{"compound": "Be12Ti", "space_group": "No. 12", "system": "neutral vacancy on the Be sublattice (12-fold site), periodic cell with 26 atoms", "method": "GGA-PBEsol", "density of states within about 0.4 eV of the Fermi level [states/eV per atom]": 0.223}
{"compound": "WSiC2", "space_group": "No. 115", "method": "revPBE", "density of states within about 0.4 eV of the Fermi level [states/eV per atom]": 0.639}
{"compound": "ZrMoS4", "space_group": "No. 187", "system": "S-site Cl (next to 3 Zr), biaxial ε∥ = -1.6% on (0001), doping level 1/16", "method": "DFT-LDA", "density of states within about 0.4 eV of the Fermi level [states/eV per atom]": 0.268}
{"compound": "Cu", "space_group": "No. 225", "method": "GGA-PBE", "density of states within about 0.4 eV of the Fermi level [states/eV per atom]": 0.285}
{"compound": "Rh3Pb2S2", "space_group": "R-3m", "method": "r2SCAN+rVV10", "density of states within about 0.4 eV of the Fermi level [states/eV per atom]": 0.493}
{"compound": "IrNiSi2", "space_group": "No. 25", "method": "MS2", "density of states within about 0.4 eV of the Fermi level [states/eV per atom]": 0.302}
{"compound": "anti-NiAs-type NbN", "system": "neutral interstitial N, periodic cell with 36 atoms", "method": "r²SCAN", "density of states within about 0.4 eV of the Fermi level [states/eV per atom]": 0.180}
{"compound": "Ti2FeCo2Ga", "space_group": "No. 63", "method": "GGA-PBEsol", "density of states within about 0.4 eV of the Fermi level [states/eV per atom]": 1.128, "spin polarisation near the Fermi level [%]": -20.41, "largest spin moment on one atom [μB]": 1.898}
{"compound": "Nb2WVO8", "space_group": "Cmm2", "system": "neutral O vacancy (site 1 of 4), 24-atom cell", "method": "GGA-PBEsol", "remark": "not the ground state", "density of states within about 0.4 eV of the Fermi level [states/eV per atom]": 0.452, "spin polarisation near the Fermi level [%]": 22.38, "net spin moment of the cell [μB]": 4.253, "largest spin moment on one atom [μB]": 1.350}
{"compound": "PtSTe", "space_group": "P3m1", "system": "P substituting for S, 1 in 9", "method": "PBE+D3(BJ)", "density of states within about 0.4 eV of the Fermi level [states/eV per atom]": 0.264}
{"compound": "VMoC", "space_group": "Cm", "system": "Nb substituting for V, under +1% of biaxial strain in the (11-20) plane, 25% Nb", "method": "GGA-PBE", "density of states within about 0.4 eV of the Fermi level [states/eV per atom]": 0.497}
{"compound": "TaSe2", "space_group": "No. 194", "system": "Ta-site Bi, 1 in every 8 substituted", "method": "DFT-LDA", "remark": "doubtful", "density of states within about 0.4 eV of the Fermi level [states/eV per atom]": 0.565}
{"compound": "TlPb", "space_group": "R-3m", "system": "Ga substituting for Tl, 25% Ga", "method": "SCAN", "density of states within about 0.4 eV of the Fermi level [states/eV per atom]": 0.433}
{"compound": "TaW2", "space_group": "No. 69", "system": "W-site Nb, -1.2% (001) biaxial strain ({110} of the parent cubic lattice), 12.5% Nb-doped", "method": "GGA-PBEsol", "density of states within about 0.4 eV of the Fermi level [states/eV per atom]": 0.603}
{"compound": "FeNi2O4", "space_group": "No. 227", "method": "rSCAN", "remark": "doubtful", "density of states within about 0.4 eV of the Fermi level [states/eV per atom]": 0.734}
{"compound": "LaB2C2", "space_group": "No. 12", "system": "neutral B-on-C antisite, periodic cell with 30 atoms", "method": "GGA-PBE", "density of states within about 0.4 eV of the Fermi level [states/eV per atom]": 0.174}